First-principles data

formula, symmetry, functional, bulk modulus [GPa]
Zr3Rh4Ga8, Fm-3m, r²SCAN, 155